Computed values

CuMgV₂O₆ (space group C222₁) / r2SCAN+U / cell volume per atom: 13 Å³/atom